MnGeS4 (space group C2/m) was studied in rVV10, where its atomic volume equals 19 A^3/atom.

Within GGA-PBEsol, ZrTiAg (space group P4/nmm) is found to have an atomic volume of 18 A^3/atom.

Within r2SCAN meta-GGA, MgRh<sub>2</sub>Si (space group Cmcm) is found to have an atomic volume of 14 A^3/atom.

Within PET-MAD-S 1.6 (machine-learned potential), RhCu<sub>4</sub>Zn<sub>5</sub> (space group P4/mmm) is found to have an atomic volume of 13 A^3/atom.

BaSr<sub>2</sub>Fe<sub>2</sub>O<sub>6</sub> (space group I4/mmm) was studied in r2SCAN meta-GGA (remark: not the ground state), where its atomic volume equals 14 A^3/atom.

Y<sub>2</sub>Sc<sub>2</sub>CSb<sub>2</sub> (space group I4/mmm) was studied in GGA-PBEsol, where its atomic volume equals 22 A^3/atom.

BaAsP<sub>2</sub> (space group P-1) was studied in HSE06 hybrid DFT, where its atomic volume equals 26 A^3/atom.

Within GGA-PBEsol, KMnCl<sub>3</sub> (space group P4/mbm) (remark: not the ground state) is found to have an atomic volume of 24 A^3/atom.

MgC2 (space group C2/m) was studied in GGA-PBEsol, where its atomic volume equals 12 A^3/atom.

AgFeRh<sub>4</sub>AlGa (space group I-4m2) was studied in GGA-PBEsol, where its atomic volume equals 14 A^3/atom.

ZrNbCo4 (space group F-43m) was studied in GGA-PBEsol, where its atomic volume equals 13 A^3/atom.

InBiS<sub>2</sub> (space group Cm) was studied in vdW-DF2, where its atomic volume equals 31 A^3/atom.